Calculated properties

[r2SCAN+SOC] SnSTe in C2, no. 5: density of states within about 0.4 eV of the Fermi level = 0.247 states/eV per atom
[DFT (r2SCAN)] ZrTiZn4 in F-43m, neutral Ti-on-Zr antisite, 24-atom cell: density of states within about 0.4 eV of the Fermi level = 0.418 states/eV per atom, spin polarisation near the Fermi level = 2.62 %, net spin moment of the cell = 10.32 μB, largest spin moment on one atom = 1.413 μB
[AM05] MnRhP in P31m: density of states within about 0.4 eV of the Fermi level = 0.543 states/eV per atom, spin polarisation near the Fermi level = -45.22 %, largest spin moment on one atom = 3.144 μB
[TM] SrCu3O4 in Pm-3n, no. 223, neutral V_O center, 32 atoms per supercell: density of states within about 0.4 eV of the Fermi level = 0.408 states/eV per atom
[r2SCAN+SOC] AuCu5Ga2 in I4/mmm, no. 139, neutral Ga_Cu center (next to 8 Cu and 4 Ga), 32 atoms per supercell: density of states within about 0.4 eV of the Fermi level = 0.283 states/eV per atom
[MS0] Ta6W5Al in C2/m, no. 12, Zr_W center (site 3 of 3), 1 in every 10 substituted: density of states within about 0.4 eV of the Fermi level = 0.720 states/eV per atom
[hybrid DFT (HSE06)] TaIr2Cu in P4/mmm, no. 123: density of states within about 0.4 eV of the Fermi level = 0.177 states/eV per atom
[DFT (r2SCAN)] GaAl3N2As2 in Pm, Zn substituting for Al (site 1 of 3), 1 in 12 (remark: doubtful): density of states within about 0.4 eV of the Fermi level = 0.112 states/eV per atom
[DFT (PBEsol)] ScFeC2 in P4/nmm: density of states within about 0.4 eV of the Fermi level = 0.512 states/eV per atom, spin polarisation near the Fermi level = -36.49 %, largest spin moment on one atom = 0.886 μB
[v2-sregTM] In4N3P in P3m1, no. 156, neutral V_In center (site 4 of 4), 32 atoms per supercell: density of states within about 0.4 eV of the Fermi level = 0.268 states/eV per atom
[DFT (r2SCAN)] Fe2Pt9Au in P4/mmm, no. 123, Ni_Pt center (site 3 of 4), 1 in every 36 substituted: density of states within about 0.4 eV of the Fermi level = 0.709 states/eV per atom, spin polarisation near the Fermi level = -13.46 %, net spin moment of the cell = 40.83 μB, largest spin moment on one atom = 3.576 μB
[r2SCAN+rVV10] Ac2VAlO6 in Fm-3m, no. 225, Cd_Al center, 1 in every 4 substituted (remark: doubtful: the run may have ended in a false, metastable or unconverged electronic or spin state): density of states within about 0.4 eV of the Fermi level = 0.280 states/eV per atom, spin polarisation near the Fermi level = 100 %
[hybrid DFT (HSE06)] Mn6Co5Ni in Immm, no. 71, neutral V_Mn center (next to 7 Co and 1 Ni), 24 atoms per supercell (remark: doubtful: the cells may be in different spin or electronic states, so their differences needn't come from the stated change): density of states within about 0.4 eV of the Fermi level = 0.313 states/eV per atom, spin polarisation near the Fermi level = -41.18 %, net spin moment of the cell = 58.61 μB
[BEEF-vdW] L12 Ni3Ge in Pm-3m, Li substituting for Ge, 1 in 8: density of states within about 0.4 eV of the Fermi level = 0.857 states/eV per atom, spin polarisation near the Fermi level = -12.17 %, net spin moment of the cell = 2.272 μB, largest spin moment on one atom = 0.119 μB
[vdW-DF3-opt2] Pd12CuSn3 in P4/mmm: density of states within about 0.4 eV of the Fermi level = 0.712 states/eV per atom
[OFR2] Zr7C2N5 in C2/m, no. 12, neutral V_Zr center (site 4 of 4), 42 atoms per supercell: density of states within about 0.4 eV of the Fermi level = 0.242 states/eV per atom
[DFT (r2SCAN)] ZrNi4Cu in F-43m: density of states within about 0.4 eV of the Fermi level = 0.656 states/eV per atom
[DFT-LDA] Cu3PS4 (copper thiophosphate) in P-43m, no. 215, neutral V_Cu center, 32 atoms per supercell: density of states within about 0.4 eV of the Fermi level = 0.358 states/eV per atom
[DFT (PBEsol)] Si5C3 in P3m1, no. 156, neutral V_C center (site 2 of 3), 32 atoms per supercell: density of states within about 0.4 eV of the Fermi level = 0.112 states/eV per atom
[MS-B86bl] Ba2AgZn3Sb4 in P-4m2, no. 115 (remark: doubtful): density of states within about 0.4 eV of the Fermi level = 0.279 states/eV per atom
[HISS] YAu3Ga2 in P-1: density of states within about 0.4 eV of the Fermi level = 0.270 states/eV per atom
[DFT (PBEsol)] Pt3In in P63/mmc, no. 194, neutral V_In center, 24 atoms per supercell: density of states within about 0.4 eV of the Fermi level = 0.841 states/eV per atom
[DFT (r2SCAN)] B2 VRu in Pm-3m, no. 221, Na_V center, 1 in every 16 substituted: density of states within about 0.4 eV of the Fermi level = 1.253 states/eV per atom
[DFT (r2SCAN)] Ti5Rh in P4/mmm, no. 123, Mn_Ti center (next to 1 Rh and 12 Ti), 1 in every 20 substituted: density of states within about 0.4 eV of the Fermi level = 1.133 states/eV per atom